DFT results

Calculations on O vacancy with 2 added H atoms near the amorphous HfO2/amorphous In3GaZn2O8 interface (depth in a-HfO2 = 0.0 Å, relative to interface 2) with HISS (remark: one site in one model; shallow levels aren't counted; the passivant doesn't stay bonded at the defect; a nearby site is lower; a lower state of another sort isn't counted; includes a wider rearrangement of the stack) yield a stable defect charge at E_F − E_V = 0, with E_V that of a-In3GaZn2O8 of 4 e and a stable charge state at the CBM of amorphous In3GaZn2O8 of 2 e.
With TASK, we obtain for Mg_In point defect close to the interface of amorphous Al2O3 on amorphous In3GaZn2O8 (depth in a-In3GaZn2O8 = 2.4 Å, relative to interface 1) (remark: one site in one model; shallow levels aren't counted; includes a wider rearrangement of the stack) a stable defect charge at E_F − E_V = 0, with E_V that of a-In3GaZn2O8 of 1 e and a stable charge state at the CBM of amorphous In3GaZn2O8 of -1 e.